Calculated properties

Al$_2$GaP$_2$As (space group No. 44) by GGA-PBE → E$_f$ -0.52 eV per atom
ScInGaN3 (space group Cm) by GGA-PBE → E$_f$ -0.65 eV per atom
ordered InSe$_{0.5}$S$_{0.5}$, two-dimensional crystal by HSE06@PBE → calculated min. direct gap 2.551 eV
HfZrCl8 (space group P2), 1 + 1 superlattice by PBE+D3(BJ) → E$_f$ -1.93 eV per atom